Computed values

The Ti(Si)-Cᵢ associate in 4H-SiC (4H polytype, quasi-cubic silicon site, +1 charge state, spin-1/2, approximately Cs symmetry) was studied in PBEsol on HSE06 geometries (remark: this charge is never the stable one), where its total carbon spin population equals 0.58 electrons, its total silicon spin population equals 0.14 electrons and its total titanium spin population equals 0.28 electrons.